DFT results

Crystal	Symmetry	Functional	Result
Zn<sub>4</sub>B<sub>6</sub>O<sub>12</sub>Te	I-43m	HSE	calculated least direct gap 6.04 eV; calculated band gap with spin-orbit coupling 5.89 eV
La<sub>4</sub>Os<sub>12</sub>Ir<sub>3</sub>As<sub>49</sub>	R-3	r²SCAN	bulk modulus 139 GPa